First-principles data

At the hybrid DFT (HSE06) level, NbPtAg₃Pd [#6] (Amm2 ordered phase) shows a D(E) averaged from about 0.4 eV below to about 0.4 eV above EF of 0.445 states/eV per atom. According to MVS, Ni₉GeSb₂ [#123] ([001] axis strained uniaxially by -1%) has a D(E) averaged from about 0.4 eV below to about 0.4 eV above EF of 0.653 states/eV per atom. At the DFT (r2SCAN) level, AgCu2GaTe4 [Pmm2] shows a D(E) averaged from about 0.4 eV below to about 0.4 eV above EF of 0.569 states/eV per atom and a relative energy vs. I4̄2m ordering of 9.838 meV atom⁻¹. According to DFT (LDA), Sc₃SnP₂ [#194] has a D(E) averaged from about 0.4 eV below to about 0.4 eV above EF of 0.261 states/eV per atom. According to DFT-PBEsol, TaV2Rh3Ni6 [C2/m] (+4.5% biaxial strain in the (100) plane, other dimensions held) has a D(E) averaged from about 0.4 eV below to about 0.4 eV above EF of 1.069 states/eV per atom, an E_strained − E_unstrained of 81.21 meV atom⁻¹ and a half-trace of the in-plane stress tensor (compression negative) of 21.31 GPa. At the rVV10 level, WSn2S4Se2 [P-1] (P-1 order) shows a D(E) averaged from about 0.4 eV below to about 0.4 eV above EF of 0.285 states/eV per atom and a relative energy vs. C2/m ordering of -54.78 meV atom⁻¹. According to DFT-PBEsol, LaFe2Si2N [Cmmm] (remark: not the ground state) has a D(E) averaged from about 0.4 eV below to about 0.4 eV above EF of 0.869 states/eV per atom and a largest atomic spin magnetic moment of 1.171 μ_B. At the HSE12s+SOC level, HfNi₆Ge₆ [#191] shows a D(E) averaged from about 0.4 eV below to about 0.4 eV above EF of 0.402 states/eV per atom. At the TM level, MnO₄ [#10] (alternating spin-up and spin-down (010) planes) shows a D(E) averaged from about 0.4 eV below to about 0.4 eV above EF of 0.633 states/eV per atom and a largest atomic spin magnetic moment of 1.680 μ_B. At the hybrid DFT (HSE06) level, La₂NiSb [#62] shows a D(E) averaged from about 0.4 eV below to about 0.4 eV above EF of 0.613 states/eV per atom. According to DFT (r2SCAN), CrNi₂Al₃ [#123] (biaxially strained by -2% in the (001) plane) (remark: not the ground state) has a D(E) averaged from about 0.4 eV below to about 0.4 eV above EF of 0.502 states/eV per atom, a largest atomic spin magnetic moment of 2.770 μ_B, an E_strained − E_unstrained of 5.296 meV atom⁻¹ and a half-trace of the in-plane stress tensor (compression negative) of -3.610 GPa. According to r2SCAN+D3(BJ), Ge5SSe5Te4 [P3m1] has a D(E) averaged from about 0.4 eV below to about 0.4 eV above EF of 0.424 states/eV per atom.